First-principles data

* interstitial H near the interface of pseudomorphic Si on Si0.75Ge0.25(001), d = 2.7 Å from interface 1 into Si₀.₇₅Ge₀.₂₅, q = +1: 2 Si neighbours, q = -1: 1 Si neighbours: HISS (remark: one site in one model; shallow levels aren't counted) lowest-energy charge state with the Fermi level at the Si₀.₇₅Ge₀.₂₅ valence band edge 1 e, q (EF at Si₀.₇₅Ge₀.₂₅ CBM) -1 e
* SiO2 on Si0.75Ge0.25(001) strained to Si, Si dangling bond (backed by two Si and one Ge, a model of the Pb1 centre) with added S near the interface, 1.0 Å into the Si0.75Ge0.25 from interface 1: TASK (remark: one site in one model; shallow levels aren't counted; a lower structure may be missing; the passivant also bonds to other atoms; its rebonding leaves an atom further out short of a bond; its depth differs with its charge) lowest-energy charge state with the Fermi level at the Si₀.₇₅Ge₀.₂₅ valence band edge 0.00 e, q (EF at Si₀.₇₅Ge₀.₂₅ CBM) -1 e